{"formula": "B6As", "sg": "R-3m", "case": "+2.25% shear strain between [0001] and [11-20]", "xc": "PET-MAD-S 1.6 (machine-learned potential)", "energy relative to the unstrained cell [meV/atom]": 2.197, "shear stress [GPa]": 3.392}
{"formula": "As2Ga3InSb2", "sg": "P3m1", "case": "uniaxial [1-100] strain of +1.2%", "xc": "r²SCAN", "energy relative to the unstrained cell [meV/atom]": 0.882, "uniaxial stress, positive in tension [GPa]": 0.963}
{"formula": "ZrTiCo2", "sg": "Fm-3m", "case": "-2.4% biaxial strain in the (111) plane, other dimensions held", "xc": "EAM (force field)", "energy relative to the unstrained cell [meV/atom]": 18.50, "mean in-plane stress, positive in tension [GPa]": -8.675}
{"formula": "AgCo4Ti5", "sg": "P4/mmm", "case": "uniaxial [110] strain of +0.5%", "xc": "EAM (force field)", "remark": "doubtful: it relaxed to a cell whose proportions differ from the given one's by over 8%", "energy relative to the unstrained cell [meV/atom]": 0.069, "uniaxial stress, positive in tension [GPa]": 0.298}
{"formula": "GeHfPt", "sg": "Pnma", "case": "ε_biax = +1.5% in the (010) plane", "xc": "r2SCAN+SOC", "energy relative to the unstrained cell [meV/atom]": 6.608, "mean in-plane stress, positive in tension [GPa]": 4.097}
{"formula": "β-O7V2Zn2", "sg": "C2/m", "case": "shear strain of +5.4% between the [010] and [100] directions", "xc": "PET-OMat-S (machine-learned potential)", "energy relative to the unstrained cell [meV/atom]": -6.497, "shear stress [GPa]": -0.431}
{"formula": "delafossite CuO2Y", "sg": "R-3m", "case": "ε_biax = +1.2% in the (10-10) plane", "xc": "PET-OMAD-S (machine-learned potential)", "energy relative to the unstrained cell [meV/atom]": 3.588, "mean in-plane stress, positive in tension [GPa]": 3.089}
{"formula": "PoSZr", "sg": "Pnma", "case": "uniaxial [100] strain of +3%, laterally clamped", "xc": "vdW-DF2", "energy relative to the unstrained cell [meV/atom]": 5.561, "uniaxial stress, positive in tension [GPa]": 1.930}
{"formula": "MoTe2", "case": "isolated sheet, biaxial strain ε∥ = +0.8%", "xc": "PET-OMAD-S (machine-learned potential)", "energy relative to the unstrained cell [meV/atom]": 1.415, "mean in-plane stress, positive in tension [N/m]": 0.772}
{"formula": "Cd2Hg4S3Se3", "sg": "P1", "case": "ε_biax = +2% in the (010) plane", "xc": "r²SCAN", "energy relative to the unstrained cell [meV/atom]": 5.063, "mean in-plane stress, positive in tension [GPa]": 1.524}
{"formula": "Tl2MnSnTe4", "sg": "I-42m", "case": "-1% biaxial strain in the (001) plane", "xc": "MACE-MPA-0 (machine-learned potential)", "energy relative to the unstrained cell [meV/atom]": 0.766, "mean in-plane stress, positive in tension [GPa]": -0.361}
{"formula": "Pd2SeS3", "sg": "P21", "case": "-1.6% biaxial strain in the (001) plane", "xc": "r2SCAN+rVV10", "energy relative to the unstrained cell [meV/atom]": 5.304, "mean in-plane stress, positive in tension [GPa]": -2.781}
{"formula": "β-tridymite O2Si", "sg": "P63/mmc", "case": "shear strain of +1.5% between the [11-20] and [0001] directions", "xc": "PBEsol+D3", "energy relative to the unstrained cell [meV/atom]": 0.514, "shear stress [GPa]": 0.637}
{"formula": "Ni2Cu3", "sg": "Immm", "case": "+1% biaxial strain in the (100) plane", "xc": "MEAM (force field)", "energy relative to the unstrained cell [meV/atom]": 2.064, "mean in-plane stress, positive in tension [GPa]": 2.858}
{"formula": "BaNbS3", "sg": "Pm-3m", "case": "+1.5% equibiaxial strain in (001), other strain components zero", "xc": "PET-MAD-S 1.6 (machine-learned potential)", "energy relative to the unstrained cell [meV/atom]": 5.830, "mean in-plane stress, positive in tension [GPa]": 2.570}
{"formula": "Co5Ni2Si2Ge2", "sg": "P3m1", "case": "+1% uniaxial strain along [11-20]", "xc": "MACE-MPA-0 (machine-learned potential)", "energy relative to the unstrained cell [meV/atom]": 0.609, "uniaxial stress, positive in tension [GPa]": 1.671}
{"formula": "Cu9NiPt2", "sg": "Cmmm", "case": "ε_biax = +4.5% in the (001) plane", "xc": "EAM (force field)", "energy relative to the unstrained cell [meV/atom]": 14.37, "mean in-plane stress, positive in tension [GPa]": 3.632}
{"formula": "CCdN2", "sg": "R-3m", "case": "shear strain of +3.6% between the [11-20] and [0001] directions", "xc": "GGA-PBEsol", "energy relative to the unstrained cell [meV/atom]": 0.632, "shear stress [GPa]": 0.434}
{"formula": "Ba3O24Sr5Ti8", "sg": "P4/mmm", "case": "+3% equibiaxial strain in (110), other strain components zero", "xc": "GGA-PBEsol", "energy relative to the unstrained cell [meV/atom]": 24.01, "mean in-plane stress, positive in tension [GPa]": 10.13}
{"formula": "BiIn", "sg": "P4/nmm", "case": "ε_biax = +1.6% in the (110) plane", "xc": "r²SCAN", "energy relative to the unstrained cell [meV/atom]": 2.119, "mean in-plane stress, positive in tension [GPa]": 0.658}
{"formula": "Mn2Fe3Co2", "sg": "Cm", "case": "+3.6% shear strain between [010] and [001]", "xc": "MEAM (force field)", "remark": "doubtful: this method may have relaxed the cell to another structure than the given one", "energy relative to the unstrained cell [meV/atom]": 2.177, "shear stress [GPa]": 1.645}
{"formula": "CGe6Si5", "sg": "P3m1", "case": "uniaxial [0001] strain of +1.5%, laterally clamped", "xc": "PET-OMat-S (machine-learned potential)", "energy relative to the unstrained cell [meV/atom]": 2.373, "uniaxial stress, positive in tension [GPa]": 2.473}
{"formula": "HfO5W", "sg": "Pm", "case": "ε_biax = -1% in the (001) plane", "xc": "PET-OMat-S (machine-learned potential)", "energy relative to the unstrained cell [meV/atom]": 3.522, "mean in-plane stress, positive in tension [GPa]": -4.310}
{"formula": "Ag3InPd3Sb", "sg": "Imm2", "case": "ε_biax = -1.2% in the (010) plane", "xc": "PET-OMat-S (machine-learned potential)", "energy relative to the unstrained cell [meV/atom]": 2.659, "mean in-plane stress, positive in tension [GPa]": -2.017}
{"formula": "Ni3RuY4", "sg": "I4/mmm", "case": "ε_biax = -0.75% in the (001) plane", "xc": "SevenNet-0 (machine-learned potential)", "energy relative to the unstrained cell [meV/atom]": 0.952, "mean in-plane stress, positive in tension [GPa]": -1.031}
{"formula": "CsCl-type MnPd", "case": "ε_biax = -1.2% in the (001) plane", "xc": "GGA-PBEsol", "remark": "not the ground state; doubtful", "energy relative to the unstrained cell [meV/atom]": -1.754}
{"formula": "UMo6S8", "sg": "R-3", "case": "+2% biaxial strain in the (10-10) plane", "xc": "PET-OMat-S (machine-learned potential)", "energy relative to the unstrained cell [meV/atom]": 8.328, "mean in-plane stress, positive in tension [GPa]": 3.483}
{"formula": "KOS2V2", "sg": "P4/mmm", "case": "+1.6% equibiaxial strain in (001), other strain components zero", "xc": "PET-OMat-S (machine-learned potential)", "energy relative to the unstrained cell [meV/atom]": 6.618, "mean in-plane stress, positive in tension [GPa]": 3.362}
{"formula": "Li2O3Si", "sg": "Cmc21", "case": "uniaxial [010] strain of +1.2%", "xc": "DFT-LDA", "energy relative to the unstrained cell [meV/atom]": 0.473, "uniaxial stress, positive in tension [GPa]": 1.354}
{"formula": "CsCl-type AgSc", "case": "ε_biax = +0.5% in the (001) plane", "xc": "PET-OMat-S (machine-learned potential)", "energy relative to the unstrained cell [meV/atom]": 0.150, "mean in-plane stress, positive in tension [GPa]": 0.245}
{"formula": "Ge2W", "sg": "I4/mmm", "case": "+3.6% equibiaxial strain in (001), other strain components zero", "xc": "PET-MAD-S 1.6 (machine-learned potential)", "energy relative to the unstrained cell [meV/atom]": 47.52, "mean in-plane stress, positive in tension [GPa]": 12.92}
{"formula": "Ta3Ru3Pd2", "sg": "Pmmm", "case": "-1.5% biaxial strain in the (100) plane", "xc": "PET-OMat-S (machine-learned potential)", "energy relative to the unstrained cell [meV/atom]": 8.114, "mean in-plane stress, positive in tension [GPa]": -5.585}